Calculated properties

zinc blende AlN with Zn on 12.5% of the cation sites and W on 4.17% of the cation sites, stress-free, one quasi-random Al40Zn6W2N48 cell by HSE06 on r2SCAN+rVV10 geometries (remark: not checked against measurements) => valence-band maximum relative to that of the wurtzite phase, aligned at the anions 0.05 eV, CBM relative to wurtzite CBM (aligned at the anions) -0.08 eV
zinc blende GaN co-doped with 12.5% Li and 25% Ti on the cation sites, fully relaxed, single Ga<sub>30</sub>Ti<sub>12</sub>Li<sub>6</sub>N<sub>48</sub> SQS by HSE06 on r2SCAN+rVV10 geometries (remark: not checked against measurements) => valence-band maximum relative to that of the wurtzite phase, aligned at the anions 0.54 eV, CBM relative to wurtzite CBM (aligned at the anions) -0.21 eV
h-BN-like bulk AlN (layers kept flat) with 2.08% cation-site Ca and 2.08% anion-site O substitution, fully relaxed, single Al<sub>47</sub>CaN<sub>47</sub>O SQS by HSE06 on r2SCAN+rVV10 geometries (remark: not checked against measurements) => valence-band maximum relative to that of the wurtzite phase, aligned at the anions 0.97 eV, CBM relative to wurtzite CBM (aligned at the anions) 0.31 eV
zinc blende GaN co-doped with 4.17% Mg and 4.17% Sn on the cation sites, fully relaxed, single Ga<sub>44</sub>Mg<sub>2</sub>Sn<sub>2</sub>N<sub>48</sub> SQS by HSE06 on r2SCAN+rVV10 geometries (remark: not checked against measurements) => valence-band maximum relative to that of the wurtzite phase, aligned at the anions 0.22 eV, CBM relative to wurtzite CBM (aligned at the anions) -0.22 eV
ZB ZnO containing tin dopants on 4.17% of cation sites and compensating cation vacancies at a site fraction of 4.17%, fully relaxed, single Zn<sub>44</sub>Sn<sub>2</sub>O<sub>48</sub> SQS by HSE06 on r2SCAN+rVV10 geometries (remark: not checked against measurements) => valence-band maximum relative to that of the wurtzite phase, aligned at the anions 0.14 eV, CBM relative to wurtzite CBM (aligned at the anions) -0.13 eV
zinc blende Al0.67Sc0.33N with Ca on 8.33% of the cation sites and Ti on 8.33% of the cation sites, stress-free, one quasi-random Al24Sc16Ti4Ca4N48 cell by HSE06 on r2SCAN+rVV10 geometries (remark: not checked against measurements) => valence-band maximum relative to that of the wurtzite phase, aligned at the anions -0.14 eV, CBM relative to wurtzite CBM (aligned at the anions) 0.02 eV